Calculated properties

| Crystal | Space group | System | Method | Result |
|---|---|---|---|---|
| ordered Mg₀.₅Cd₀.₅SiAs₂ | I4̄ | cobalt substitutional on silicon | r²SCAN, against HSE06's band edges | defect donor level below the conduction band edge 1.45 eV; acceptor level above the VBM 0.69 eV; deepest defect level measured from the nearest band edge 0.92 eV; defect PL peak position 0.86 eV; classical carrier capture barrier ΔEb 1.75 eV |
| Cu₂Hf | I4/mmm | (110) surface plane | DFT-r2SCAN | surface formation energy 1.61 J m⁻² |